NbMoCo in Ima2
functional: PW91
density of electronic states g(E) within roughly 0.2 eV on either side of the Fermi level: 1.101 states/eV per atom

SnPt2Se6 in P-3m1, +3% isotropic strain within the (0001) plane
functional: LDA (VWN)
density of electronic states g(E) within roughly 0.2 eV on either side of the Fermi level: 0.176 states/eV per atom